Calculated properties

Task: estimate the r2SCAN+rVV10 result for a substrate-free ZrO₂ film 12 cation layers thick, cut parallel to the (110) plane of the tetragonal P42/nmc crystal (indices based on a 3.6 × 3.6 × 5.2 Å unit cell, bare surfaces) (remark: the same calculation in HSE06 missed its lab check; it may have no barrier to the lower form; only metastable; the k-mesh can miss a band edge).
Answer: IE from the bulk valence band edge (two-face mean) 8.04 eV